Au8AgGe2 (space group C2/m) by DFT (r2SCAN) => mean Bader basin volume (Ag) 15.4 Å³, mean Bader basin volume (Au) 19.2 Å³, mean Bader basin volume (Ge) 15.9 Å³
BaN6 (space group P21/m) by DFT (r2SCAN) => mean Bader basin volume (Ba) 25.0 Å³, mean Bader basin volume (N) 14.5 Å³
Zn3PtBa2Ge4 (space group P-4m2) by DFT (r2SCAN) => mean Bader basin volume (Ba) 25.1 Å³, mean Bader basin volume (Pt) 24.6 Å³, mean Bader basin volume (Zn) 16.8 Å³, mean Bader basin volume (Ge) 22.4 Å³
InHf2P (space group R3m) by DFT (r2SCAN) => mean Bader basin volume (Hf) 16.2 Å³, mean Bader basin volume (In) 28.7 Å³, mean Bader basin volume (P) 21.3 Å³
Sn2Mn (space group I4/mcm) by DFT (r2SCAN) => mean Bader basin volume (Mn) 14.5 Å³, mean Bader basin volume (Sn) 25.2 Å³
CsMgScTe3 (space group Cmcm) by r²SCAN+rVV10 => mean Bader basin volume (Cs) 39.3 Å³, mean Bader basin volume (Mg) 6.8 Å³, mean Bader basin volume (Sc) 12.3 Å³, mean Bader basin volume (Te) 50.4 Å³
Tl4GeBr6 (space group P4/mnc) by r²SCAN+rVV10 => mean Bader basin volume (Tl) 29.8 Å³, mean Bader basin volume (Ge) 17.3 Å³, mean Bader basin volume (Br) 34.3 Å³
Zn2Zr3Y2 (space group R3m) by DFT (r2SCAN) => mean Bader basin volume (Y) 17.8 Å³, mean Bader basin volume (Zr) 24.4 Å³, mean Bader basin volume (Zn) 25.6 Å³
Np3LiRb2O12 (space group R-3m) by DFT (r2SCAN) => mean Bader basin volume (Rb) 31.2 Å³, mean Bader basin volume (Li) 3.0 Å³, mean Bader basin volume (Np) 13.4 Å³, mean Bader basin volume (O) 16.6 Å³
CdS (space group Pm-3n) by r²SCAN+rVV10 => mean Bader basin volume (Cd) 21.9 Å³, mean Bader basin volume (S) 32.2 Å³
γ′-Fe4N (space group Pm-3m) by DFT (r2SCAN) => mean Bader basin volume (Fe) 11.5 Å³, mean Bader basin volume (N) 8.3 Å³
C28H28P6 (space group P-1) by r²SCAN+rVV10 => mean Bader basin volume (C) 11.4 Å³, mean Bader basin volume (H) 6.7 Å³, mean Bader basin volume (P) 22.0 Å³
Ru3TaSc2 (space group Cmmm) by DFT (r2SCAN) => mean Bader basin volume (Sc) 9.8 Å³, mean Bader basin volume (Ta) 13.7 Å³, mean Bader basin volume (Ru) 21.0 Å³
RuSbTe (space group Pmn21) by DFT (r2SCAN) => mean Bader basin volume (Ru) 18.3 Å³, mean Bader basin volume (Sb) 23.7 Å³, mean Bader basin volume (Te) 25.8 Å³
ZnCuNiTi (space group F-43m) by DFT (r2SCAN) => mean Bader basin volume (Ti) 9.8 Å³, mean Bader basin volume (Ni) 14.5 Å³, mean Bader basin volume (Cu) 13.7 Å³, mean Bader basin volume (Zn) 12.7 Å³
ThVN3 (space group P1) by DFT (r2SCAN) => mean Bader basin volume (Th) 17.2 Å³, mean Bader basin volume (V) 6.8 Å³, mean Bader basin volume (N) 11.9 Å³
CuAgK2Cl6 (space group C2/m) by r²SCAN+U+rVV10 => mean Bader basin volume (K) 21.6 Å³, mean Bader basin volume (Ag) 16.0 Å³, mean Bader basin volume (Cu) 10.4 Å³, mean Bader basin volume (Cl) 28.3 Å³
YIn(BO3)2 (space group R-3) by DFT (r2SCAN) => mean Bader basin volume (Y) 12.5 Å³, mean Bader basin volume (In) 11.4 Å³, mean Bader basin volume (B) 1.6 Å³, mean Bader basin volume (O) 14.1 Å³
AuYO (space group P4/nmm) by DFT (r2SCAN) => mean Bader basin volume (Y) 13.3 Å³, mean Bader basin volume (Au) 27.1 Å³, mean Bader basin volume (O) 13.0 Å³
La2O5C (space group C2/c) by DFT (r2SCAN) => mean Bader basin volume (La) 18.6 Å³, mean Bader basin volume (C) 3.0 Å³, mean Bader basin volume (O) 14.9 Å³
In3Ag8Sr3 (space group Immm) by DFT (r2SCAN) => mean Bader basin volume (Sr) 20.0 Å³, mean Bader basin volume (Ag) 24.9 Å³, mean Bader basin volume (In) 25.4 Å³
AuPa(PO4)2 (space group C2/m) by DFT (r2SCAN) => mean Bader basin volume (Au) 32.6 Å³, mean Bader basin volume (Pa) 15.9 Å³, mean Bader basin volume (P) 2.9 Å³, mean Bader basin volume (O) 17.2 Å³
RaCoS2O8 (space group P-1) by r²SCAN+U => mean Bader basin volume (Ra) 28.7 Å³, mean Bader basin volume (Co) 9.2 Å³, mean Bader basin volume (S) 3.5 Å³, mean Bader basin volume (O) 15.6 Å³
AgMg2Ba (space group Cmcm) by DFT (r2SCAN) => mean Bader basin volume (Ba) 32.5 Å³, mean Bader basin volume (Mg) 18.7 Å³, mean Bader basin volume (Ag) 48.0 Å³